{"formula": "Ru-for-Si substitution at the CSL interface of tetragonal WSi₂(110) and TiN(111) (Ti-terminated)", "case": "A = 0.71 nm² per solute, coincidence lattice of 4:9 surface meshes, azimuthal rotation 0.2°, TiN strained by 1.2% and 0.4%", "xc": "RPBE", "remark": "not checked against measurements; an idealized interface, with no sites tried inside the TiN", "E_seg at the most stable segregation site, relative to a substitutional site in bulk WSi₂ (negative if bound) [eV]": -2.23}